Calculated properties

Q: What does transition-state theory on optB88-vdW//r²SCAN+rVV10 give for the reaction O-H* + MoOCl4 → O-MoOCl3* + HCl on OH-terminated amorphous Al$_2$O$_3$ (7.2 OH nm⁻²) (1.11 nm² supercell, gas pressure 10 Pa) (remark: r2SCAN+rVV10 missed its lab check on sticking probabilities; includes a surface proton's move; one patch of a glass that a learned potential made; other bonds change too; the slab has a lower form)?
A: The Arrhenius activation energy of the reaction from the adsorbed state (250 °C) is 0.22 eV and the log10 of the rate constant of the reaction from the adsorbed state in s⁻¹ (250 °C) is 11.1.

Task: estimate the r²SCAN ΔSCF on r²SCAN+rVV10 geometries result for an F atom (in F5Mo; bonded to Mo, and to Al of the surface; F-Mo 2.06 Å, F-surface Al 1.84 Å) of reacted MoF6 (split into F5Mo (on Al and Ru) and F (on Al and Ru)) on clean (110) surface of RuAl (θ = 1.00 nm⁻²) (remark: its lab check passed, but had no case like this; other products may be lower).
Answer: core-level F 1s binding energy (from the Fermi level, calibrated to one measured line) 685.06 eV

Q: What does LAK on r²SCAN geometries give for an O atom (bonded to 1 Ga and 2 Zn at 1.85 to 1.99 Å) in InGaZnO$_4$ (amorphous, low density, 5.24 g/cm³) (quenched sample no. 3, free of defects) (remark: such values missed their lab check; a learned potential made the glass)?
A: The quadrupole coupling C_Q of ¹⁷O is 4.65 MHz.

Task: estimate the r²SCAN+rVV10 result for the reaction MoOCl3* + H2 → MoHOCl2* + HCl on CH3-terminated a-SiO$_2$ (a proxy for SiOCH, with Si-CH$_3$ and OH coverages of 2.8 and 1.4 nm⁻², respectively) holding the species formed in O-H* + MoOCl$_4$ → O-MoOCl$_3$* + HCl (slab cell with a surface area of 1.45 nm²) (remark: one patch of a glass that a learned potential made; the reference surface relaxed to a lower form; the slab may have a lower form).
Answer: length of the new Mo-H bond in the product 1.68 Å

Q: What does DFT (r2SCAN) give for Al on Hf's site next to interstitial H in monoclinic HfO2 in P21/c (charge 0)?
A: The Bader charge of O (one atom 3.1 Å from the defect's centre) is -1.29 e, the Bader charge of Hf (one atom 3.1 Å from the defect's centre) is 2.65 e, the Bader charge of O (one atom 3.2 Å from the defect's centre, the lower in value of 2 sorts there) is -1.36 e, the Bader charge of O (one atom 3.2 Å from the defect's centre, the higher in value of 2 sorts there) is -1.30 e, the Bader charge of Hf (one atom 3.3 Å from the defect's centre) is 2.64 e and the Bader charge of O (one atom 3.5 Å from the defect's centre) is -1.36 e.

Q: What does PBEsol + Boltzmann transport with a constant mean free path give for NbNiTe5 in Cmcm (r2SCAN structure, axes a < b < c) (remark: the same calculation in r2SCAN missed its lab check; without dispersion, so weakly bound layers or chains may lie too far apart; so anisotropic that a polycrystal's value can lie far from the mean)?
A: The apparent carrier density from the size of the mean Hall coefficient at 295 K is 0.781 ×10²² cm⁻³ and the Hall mobility at 295 K per nm of mean free path is 2.27 cm²/(V s).

Q: What does HSE06 on r²SCAN geometries give for the shifted antiphase boundary on (110) in BN in F-43m (after sliding sideways from the ideal structure, repeated every 30 Å) (remark: not checked against measurements)?
A: The calculated band gap narrowing is 0.077 eV, the valence band edge relative to the perfect crystal's is 0.014 eV, the conduction band edge relative to the perfect crystal's is -0.063 eV and the calculated band gap without the fault is 5.789 eV.

Task: estimate the DFT (r2SCAN) result for an O atom (bonded to 1 In and 2 Ga at 1.82 to 2.16 Å) in amorphous ternary oxide containing indium and gallium in a mole ratio of 1 to 1 (quenched sample no. 3, free of defects) (remark: such values missed their lab check; a learned potential made the glass).
Answer: quadrupole coupling C_Q of ¹⁷O 5.14 MHz and field-gradient asymmetry η 0.54

Task: estimate the RPBE ΔSCF on r²SCAN+rVV10 geometries result for a C atom (bonded to H and 2 C, and to Rh of the surface; one of 2 alike) of intact adsorbed MgCp2 on bare (111)-oriented rhodium surface (θ = 1.01 nm⁻²) (remark: its lab check passed, but had no case like this; partly dissociated, with a bond stretched by over 18%; at best metastable, as a reacted form is lower).
Answer: core-level C 1s binding energy (from the Fermi level, calibrated to one measured line) 283.97 eV

Q: What does r²SCAN ΔSCF on r²SCAN+rVV10 geometries give for a C atom (in C8H8O2Ru; bonded to O and Ru; one of 2 alike) of the adsorbed product of the step Ru(chd)(CO)3 → Ru(chd)(CO)2* + CO (chd = 1,3-cyclohexadiene) on (0001) surface of β-Si$_3$N$_4$ with NH$_2$ and NH coverages of 6.0 and 6.0 nm⁻² (θ = 0.67 nm⁻²) (remark: not checked against measurements; the product may have lower forms)?
A: The core-level C 1s binding-energy shift (relative to C bonded to O and Ru in gaseous Ru(chd)(CO)3) is -2.51 eV, the initial-state part of the C 1s shift (relative to C bonded to O and Ru in gaseous Ru(chd)(CO)3) is -1.58 eV and the final-state (screening) part of the C 1s shift (relative to C bonded to O and Ru in gaseous Ru(chd)(CO)3) is -0.93 eV.

Q: What does rev-vdW-DF2 give for the reaction Mo((CH3)3CN)* + O* → Mo(CH3C(CH2)(CH3)N)* + OH* on Mo(110) (remark: this method missed its lab check; a bond is so stretched that an adsorbate may be little more than its pieces; a ligand is bound by another atom than usual; the barrier may be far too high, as the path may not begin at the reactant's lowest pose)?
A: The activation barrier from the separately adsorbed reactants is 1.86 eV.

Q: What does transition-state theory on ωB97M(2)//PBE0-D3(BJ) give for the gas-phase reaction Mo(MeCp)(CO)2(NO) + NH3 → Mo(NH2)(CO)2(NO) + MeCpH (remark: not checked against measurements; the saddle lies below the separated products; the barrier from the reactants' complex may be much higher)?
A: The log10 of the rate per molecule in s⁻¹ under 100 Pa of the co-reactant (200 °C) is -16.2, the log10 of the rate per molecule in s⁻¹ under 100 Pa of the co-reactant (300 °C) is -12.8 and the log10 of the rate per molecule in s⁻¹ under 100 Pa of the co-reactant (400 °C) is -10.5.

Task: estimate the ωB97X-D3(BJ) result for gaseous Ni(OH)2⁺ (quartet, cation of: dihydroxonickel).
Answer: Hirshfeld charge on the Ni atom 0.80 e, Hirshfeld charge on each hydroxo ligand 0.10 e, Hirshfeld spin population on the Ni atom 1.83 and Hirshfeld spin population on each hydroxo ligand 0.59

Q: What does r²SCAN on HSE06 geometries give for Co$_{In}$ in c-indium(III) oxide (charge +1, spin 1/2, on the In site with 6 O at a mean 2.18 Å, about S6 symmetry, nucleus: Co with 6 O at 1.94 Å, part of the defect and with the most spin) (remark: not checked against measurements)?
A: The quadrupole coupling eQVzz/h of ⁵⁹Co is 112 MHz.

Q: What does RPBE ΔSCF on r²SCAN+rVV10 geometries give for a Cl atom (bonded to 3 Cu of the surface; one of 3 alike) of reacted AsCl3 (split into As (on Cu) and 3 × Cl (on Cu)) on bare (111)-oriented copper surface (θ = 1.14 nm⁻²) (remark: its lab check passed, but had no case like this; other products may be lower)?
A: The core-level Cl 2p3/2 binding energy (from the Fermi level, calibrated to one measured line) is 198.38 eV.

Task: estimate the r²SCAN+rVV10 result for the reaction Cl* + B2H6 → H* + B2H5Cl on Cl-capped silicon (100)-(2×1) surface, one Cl on each atom of the dimers (slab cell with a surface area of 1.18 nm²) (remark: not checked against measurements).
Answer: reaction energy (from the separated reactants to the adsorbed products) 0.03 eV, reaction energy (from the separated reactants to the separated products) 0.27 eV and desorption energy of the gaseous product 0.24 eV

Q: What does RPBE give for Ta on Al's site in Al3Sc in Pm-3m (remark: not checked against measurements)?
A: The formation energy relative to that of Ta's most stable site (extreme Al-rich limit, where a native defect costs no energy) is 2.26 eV, the formation energy relative to that of Ta's most stable site (extreme Sc-rich limit, where a native defect costs no energy) is 0.00 eV and the formation energy relative to that of Ta's most stable site (chemical potentials midway between their two extremes) is 0.78 eV.

Q: What does B3LYP-D4/C-PCM give for the second transition state in the aqueous oxidation of the Si-Si bond of Si(SiH3)(CH3)(OH)-SiH3 (a cluster model of silicon with carbon) by HO2⁻ (3 further explicit waters, etchant at 1 mol/L, multistep oxidation; at this point: Si-O forms, Si-Si breaks, O-O breaks and H transfer)?
A: The Si-Si distance (bond to the leaving group) is 2.491 Å and the magnitude of the imaginary frequency is 232 cm-1.

Q: What does harmonic transition-state theory on optB88-vdW//rev-vdW-DF2 give for the reaction Ti(HN(CH3)2)(N(CH3)2)2(NH2)(Cp)* → Ti(N(CH3)2)2(NH2)(Cp)* + HN(CH3)2* on N/Ti-terminated TiN(100) (remark: the same calculation in rev-vdW-DF2 missed its lab check on barriers)?
A: The log10 of the forward rate constant in s⁻¹ (200 °C) is 13.0, the log10 of the forward rate constant in s⁻¹ (300 °C) is 13.0, the log10 of the forward rate constant in s⁻¹ (400 °C) is 13.0 and the log10 of the backward rate constant in s⁻¹ (300 °C, per site at unit coverages) is -3.0.

Task: estimate the rev-vdW-DF2 result for SiHF$_2$/Ru(0001) (remark: this method missed its lab check).
Answer: formation energy (against HF(g), SiH4(g) and H2(g)) -4.40 eV

Q: What does LAK on r²SCAN geometries give for an In atom (neighbours O at 2.09, 2.09, 2.12, 2.17 and 2.20 Å; nearest metal In at 3.05 Å; 2.41 Å from the defect) at interstitial H (charge +1; as a hydroxyl; nearest metals Zn at 2.4 Å, In at 2.4 Å, In at 2.7 Å, In at 2.8 Å and In at 3.0 Å) in a-InGaZnO (In:Ga:Zn = 4:2:3) (remark: such values missed their lab check, which had only other elements; a learned potential made the glass)?
A: The quadrupole coupling C_Q of ¹¹⁵In is 257 MHz and the field-gradient asymmetry η is 0.27.

Task: estimate the hybrid DFT (HSE06) result for F on O's site next to a vacancy of Ga in β-Ga2O3 in C2/m (charge -1, spin 1/2, on the Ga site with 4 O at a mean 1.84 Å and the O site with 3 Ga at a mean 1.91 Å, about Cs symmetry, nucleus: Ga with 6 O at 1.96 to 2.04 Å, part of the defect, 3.71 Å from the atom with the most spin) (remark: the isotropic part lacks core polarization).
Answer: principal ⁶⁹Ga hyperfine value (smallest in size) -1.11 MHz, principal ⁶⁹Ga hyperfine value (middle in size) -2.22 MHz and principal ⁶⁹Ga hyperfine value (largest in size) -2.27 MHz